Computed values

rhombohedral Al7P3As4 (space group R3m) by DFT-PBEsol -> directionally averaged long-wavelength refractive index 2.994